Calculated properties

gaseous InBr2(NCMe), name: (acetonitrile)dibromoindium by ωB97M-V//ωB97X-D3(BJ) (remark: not checked against measurements) => adiabatic electron affinity (anion is a weakly bound complex of fragments) 3.23 eV
gaseous CHF2, name: difluoromethyl radical by PBE0-D3(BJ)//ωB97X-D3(BJ) (remark: this method's mean absolute error is over its lab check's limit) => EA (adiabatic) 0.47 eV
gaseous GeMe(NH2), name: amido(methyl)germanium by CCSD(T)//ωB97X-D3(BJ) (remark: not checked against measurements; more diffuse functions might bind the anion more; the ion is at best metastable) => EA (adiabatic) -0.03 eV, vertical electron detachment energy of the anion 0.24 eV
gaseous Zn(OH)(iPr-amd), name: (N,N'-diisopropylacetamidinato)(hydroxo)zinc by B2GP-PLYP-D3(BJ)//ωB97X-D3(BJ) (remark: not checked against measurements; the ion is at best metastable; a dipole-bound anion wouldn't show in this basis) => EA (adiabatic) -0.24 eV
gaseous ZrCl3(OH2), name: aquatrichlorozirconium by ωB97M-V//ωB97X-D3(BJ) (remark: not checked against measurements; a ground state's spin is unsure) => EA (adiabatic) 1.10 eV
gaseous Ni(CO)2(SMe2), name: dicarbonyl(dimethyl sulfide)nickel by r2SCAN-D4//ωB97X-D3(BJ) (remark: not checked against measurements; the double hybrid and the other functionals disagree; more diffuse functions might bind the anion more) => EA (adiabatic) 0.51 eV, vertical electron detachment energy of the anion 0.55 eV
gaseous OsCp, name: (cyclopentadienyl)osmium by ωB97M-V//ωB97X-D3(BJ) (remark: not checked against measurements; a structure keeps a stray imaginary mode; a ground state's spin is unsure) => EA (adiabatic) 0.73 eV
gaseous CO2, name: carbon dioxide by PBE0-D3(BJ)//ωB97X-D3(BJ) (remark: not checked against measurements; the ion is at best metastable) => EA (adiabatic) -0.46 eV, vertical electron detachment energy of the anion 1.21 eV
gaseous TiCl2(OH), name: dichloro(hydroxo)titanium by B2GP-PLYP-D3(BJ)//ωB97X-D3(BJ) (remark: not checked against measurements; a structure keeps a stray imaginary mode) => EA (adiabatic) 1.32 eV, vertical electron detachment energy of the anion 1.76 eV
gaseous TeCl3, name: tellurium trichloride by CCSD(T)//ωB97X-D3(BJ) => EA (adiabatic) 3.79 eV
gaseous TiCl(NMe2)2, name: chlorobis(dimethylamido)titanium by B2GP-PLYP-D3(BJ)//ωB97X-D3(BJ) (remark: not checked against measurements; a ground state's spin is unsure) => EA (adiabatic) 0.45 eV, vertical electron detachment energy of the anion 0.88 eV
gaseous Fe(C4H6)(CO), name: (butadiene)(carbonyl)iron by ωB97M-V//ωB97X-D3(BJ) (remark: not checked against measurements; the double hybrid and the other functionals disagree; spin-contaminated) => EA (adiabatic) 0.77 eV
gaseous InCp, name: (cyclopentadienyl)indium by ωB97M-V//ωB97X-D3(BJ) (remark: not checked against measurements; more diffuse functions might bind the anion more; the ion is at best metastable) => adiabatic electron affinity (anion optimises to a rearranged structure) -0.25 eV, vertical detachment energy of the rearranged anion 0.13 eV
gaseous Si(iPr)F3, name: trifluoro(isopropyl)silane by r2SCAN-D4//ωB97X-D3(BJ) (remark: this method's mean absolute error is over its lab check's limit; the ion is at best metastable; a dipole-bound anion wouldn't show in this basis) => EA (adiabatic) -0.71 eV
gaseous Hf(NMe2)(OEt), name: (dimethylamido)(ethoxo)hafnium by ωB97M-V//ωB97X-D3(BJ) (remark: not checked against measurements; more diffuse functions might bind the anion more) => EA (adiabatic) 0.01 eV, vertical electron detachment energy of the anion 0.15 eV
gaseous CF3CHCH by ωB97M-V//ωB97X-D3(BJ) (remark: not checked against measurements) => EA (adiabatic) 1.67 eV
gaseous mmp, name: 1-methoxy-2-methyl-2-propoxyl radical by PBE0-D3(BJ)//ωB97X-D3(BJ) (remark: this method's mean absolute error is over its lab check's limit) => EA (adiabatic) 1.79 eV
gaseous W(CO)5(PH3), name: pentacarbonyl(phosphine)tungsten by ωB97M-V//ωB97X-D3(BJ) (remark: not checked against measurements; the ion is at best metastable) => EA (adiabatic) 0.38 eV, vertical electron detachment energy of the anion 0.49 eV
gaseous AgCl(PMe3), name: chloro(trimethylphosphine)silver by PBE0-D3(BJ)//ωB97X-D3(BJ) (remark: not checked against measurements; the ion is at best metastable; a dipole-bound anion wouldn't show in this basis) => EA (adiabatic) -0.10 eV
gaseous AlMeBr2, name: dibromo(methyl)aluminium by B2GP-PLYP-D3(BJ)//ωB97X-D3(BJ) (remark: not checked against measurements) => EA (adiabatic) 0.94 eV, vertical electron detachment energy of the anion 2.04 eV
gaseous Ir(O2CH), name: (formato)iridium by CCSD(T)//ωB97X-D3(BJ) (remark: not checked against measurements; a ground state's spin is unsure; spin-contaminated) => adiabatic electron affinity (anion optimises to a rearranged structure) 2.11 eV, vertical detachment energy of the rearranged anion 2.52 eV
gaseous WF5(NHMe2), name: (dimethylamine)pentafluorotungsten by ωB97M-V//ωB97X-D3(BJ) (remark: not checked against measurements) => EA (adiabatic) 1.72 eV
gaseous GeH(iBu), name: hydrido(isobutyl)germanium by ωB97M-V//ωB97X-D3(BJ) (remark: not checked against measurements) => EA (adiabatic) 0.80 eV
gaseous Zn(Me-amd)2, name: bis(N,N'-dimethylacetamidinato)zinc by ωB97M-V//ωB97X-D3(BJ) (remark: not checked against measurements; the ion is at best metastable) => adiabatic electron affinity (anion optimises to a rearranged structure) -0.43 eV, vertical detachment energy of the rearranged anion 1.30 eV